| Formula | Symmetry | System | Theory | Remark | Result |
|---|---|---|---|---|---|
| trigonal Ti5HfC4 | P3m1, trigonal | - | r²SCAN+SOC | - | E_form -0.8 eV/atom |
| Al4CO4 | Cmc21 | +1% uniaxial strain along [100] | MACE-MPA-0 (machine-learned potential) | - | strain energy Es 0.831 meV/atom; longitudinal stress in uniaxial tension (+) or compression (−) 2.115 GPa |
| trigonal PdCr2Te6 | P-31m, trigonal | at 2 GPa | vdW-DF2 | - | magnetization M 0.6 μB per atom |
| monoclinic Ru4ZrHf3 | C2/m, monoclinic | - | r2SCAN | - | E_form -0.8 eV/atom |
| tetragonal Bi2HoO4I | P4/mmm, tetragonal | - | HSE06 | - | computed energy gap 2.4 eV |
| orthorhombic ReMo3S6Te2 | Imm2, orthorhombic | -1.5% biaxial strain in the (010) plane | r²SCAN+D3(BJ) | - | density of states N(E) averaged over approximately EF ± 0.4 eV 0.251 states/eV per atom; strain energy Es 5.870 meV/atom; half-trace of the in-plane stress tensor (compression negative) -3.202 GPa |
| trigonal Sc2Pb2S3Po2 | P-3m1, trigonal | - | rVV10 | without LO-TO splitting | highest optical phonon frequency at Γ 285 cm^-1 |
| trigonal ThLi2As2 | P-3m1, trigonal | - | PBEsol | doubtful | low-frequency dielectric constant 22 |
| rhombohedral In2SSe2 | R3m, rhombohedral | - | r²SCAN+D3(BJ) | - | hole effective mass mh* harmonically averaged over directions 0.709 m0 |
| Mg3BN3 | P4/mmm | +1% biaxial strain in the (001) plane | TASK | - | strong-absorption onset (α = 10 μm⁻¹) 4.498 eV; R(589 nm) 12.06 %; real refractive index (589 nm) 2.062; imaginary refractive index (589 nm) 0.057; real refractive index (193 nm) 2.224; imaginary refractive index (193 nm) 0.415 |
| triclinic C18H15ClF3NO | P1, triclinic | - | rVV10 | doubtful: the cell isn't fully relaxed | average volume per atom 10 Å3/atom |
| tetragonal Al4Mn3 | I4/mmm, tetragonal | - | r2SCAN | - | volumetric mass density 4.503 g/cm³; avg. NN distance rNN 2.605 angstrom; unit-cell parameter a 3.074 angstrom; length of lattice vector c 21.28 angstrom; d_avg (Mn site to first-shell neighbours) 2.651 angstrom |